formula; system; theory; remark; result
bare Ru(0001); "reaction [C2H5O]* + Hf(NEtMe)4 → NEtMe* + [C2H5O]Hf(NEtMe)3 (Hf(NEtMe)4 = tetrakis(ethylmethylamido)hafnium) at a full inhibitor layer of ethanol (bound by EtOH → C2H5O* + ½ H2; 5.7 per nm²), 1.57 nm² cell"; optB88-vdW//r²SCAN+rVV10; "not checked against measurements; an unconfirmed saddle"; "transition-state energy (relative to the separated reactants) 1.36 eV; activation barrier (from the adsorbed state) 2.30 eV"
amorphous SiO2 surface with an OH density of 4.1 nm⁻²; "reaction O-H* + MoO2Cl2 → O-MoO2Cl* + HCl at a full inhibitor layer of pinacolborane (bound by HBpin + H* → BC6H12O2* + H2; 2.8 per nm²), less one molecule per cell,, in-plane cell area 1.45 nm²"; rev-vdW-DF2//r²SCAN+rVV10; "not checked against measurements; one patch of a glass that a learned potential made; the slab has a lower form"; "transition-state energy (relative to the separated reactants) 0.20 eV; activation barrier (from the adsorbed state) 0.70 eV; reaction energy (from the separated reactants to the adsorbed products) -0.08 eV; reaction energy (from the separated reactants to the separated products) 0.29 eV"
clean W(110); "reaction HfCp(NMe2)3 → C11H22HfN3* + H* (by C-H scission; HfCp(NMe2)3 = (cyclopentadienyl)tris(dimethylamido)hafnium) at a full inhibitor layer of trimethoxy(propyl)silane (bound by Si(nPr)(OMe)3 → SiC5H13O2* + CH2O* + ½ H2; 2.0 per nm²), less one molecule per cell,, in-plane cell area 1.48 nm²"; rev-vdW-DF2//r²SCAN+rVV10; "not checked against measurements; the reference layer relaxed to a lower form"; "transition-state energy (relative to the separated reactants) -0.98 eV; activation barrier (from the adsorbed state) 0.57 eV; shift of the transition-state energy by the inhibitor (inhibited less uninhibited surface, each at its best site) 1.69 eV; reaction energy (from the separated reactants to the adsorbed products) -2.03 eV"
a-Si3N4 with 4.3 NH2/nm² and 4.3 NH/nm²; "reaction [C6H5S]* + Mo(CO)6 → [C6H5S]Mo(CO)5* + CO at a full inhibitor layer of benzenethiol (bound by PhSH + NH2* → C6H5S* + NH3; 3.4 per nm²), in-plane cell area 1.16 nm²"; HSE06-D3(BJ)//r²SCAN+rVV10; "not checked against measurements; an unconfirmed saddle; its edge-sharing tetrahedra may be unusually reactive; one patch of a glass that a learned potential made; the slab has a lower form"; "transition-state energy (relative to the separated reactants) 2.36 eV; activation barrier (from the adsorbed state) 2.87 eV"
amorphous Al2O3 with 7.2 OH per nm²; "reaction O-H* + GaMe3 → O-GaMe2* + CH4 (GaMe3 = trimethylgallium) at a full inhibitor layer of (dimethylamino)trimethylsilane (bound by SiMe3(NMe2) + H* → SiC3H9* + C2H7N; 2.7 per nm²), 1.11 nm² cell"; HSE06-D3(BJ)//r²SCAN+rVV10; "not checked against measurements; one patch of a glass that a learned potential made; the slab has a lower form"; "transition-state energy (relative to the separated reactants) 0.39 eV; activation barrier (from the adsorbed state) 1.06 eV; shift of the transition-state energy by the inhibitor (inhibited less uninhibited surface, each at its best site) 1.18 eV; reaction energy (from the separated reactants to the adsorbed products) -1.46 eV; reaction energy (from the separated reactants to the separated products) -1.30 eV"